First-principles data

WC gives C substituting for N (site 2 of 2) in orthorhombic MgGeN2 (Pna21) (12.5% C) a net spin moment of the cell of 1 μB and a largest spin moment on one atom of 0.396 μB.
PW91 predicts that a Si$_{P}$ center in rhombohedral Ca$_3$P$_2$O$_8$ (R-3m, #166) (with 12.5% silicon) has a net spin moment of the cell of 0.980 μB and a largest spin moment on one atom of 0.220 μB.
DFT (PBEsol) predicts that a neutral Mg vacancy in MgZnO2 (R-3m) (28-atom cell) (remark: doubtful: the moment doesn't fit the electron count, so bands are partly filled on this k-mesh) has a net spin moment of the cell of 1.694 μB and a largest spin moment on one atom of 0.136 μB.
PBE+D3(BJ) predicts that a neutral v$_{As}$ center (site 3 of 3) in triclinic InGaPAs (P1, #1) (24-atom supercell) (remark: doubtful) has a net spin moment of the cell of 0.203 μB and a largest spin moment on one atom of 0.072 μB.